Calculated properties

Formula	Case	Method	Remark	Barrier along the proposed path, relative to the adsorbed reactant [eV]
reaction Sc(MeCp)3* → Sc(MeCp)2* + (MeCp)* on Al/Sc-terminated Al3Sc(111) precovered with 2.0 (MeCp) per nm²	slab area 2.03 × 10⁻¹⁴ cm² per cell	RPBE//rev-vdW-DF2	the surface itself rearranges; the barrier may be too high, as the path starts above the reactants' lowest state; the layer rearranges into a higher form than its reference, and a lower one may exist; no saddle, and the path may rise further; the reactant is unbound in this method, so this means little	1.21